Simulation summary

Compound	Symmetry	Case	Theory	Ionization energy [eV]	expt.
14H-SiC	P3m1	(10-10) surface, ending in SiC (out of Si5C5) over Si3C3 (out of Si5C5) and Si4C4, from the bulk band edges	DFT-HSE06	6.2	SiC (phase not stated): ionisation energy = 6.46 eV (p-type; sum of electron affinity and band gap)